Q: What does r2SCAN+U give for Ba2CrF6 (No. 64)?
A: The calculated lowest direct bandgap is 2.55 eV.

Task: estimate the HSE06 result for Rb2AgSb (No. 63).
Answer: calculated lowest direct bandgap 1.85 eV

Q: What does r2SCAN+D4 give for SiIF5 (No. 8)?
A: The calculated lowest direct bandgap is 2.45 eV.

Q: What does HSE06 give for CdC2O4 (No. 141)?
A: The calculated lowest direct bandgap is 6.40 eV.